Simulation summary

- NbV2Au2 (#139): r2SCAN field gradient Vzz (Au) -10.6 ×10²¹ V/m², field gradient's asymmetry (Au) 0.07, quadrupole coupling size (Au) 140 MHz, highest NQR line (Au) 69.9 MHz
- (NixMg1−x)2V2O7 (x = 0.875) (#14), random solid solution: r2SCAN+U net spin moment 0.00 μB/atom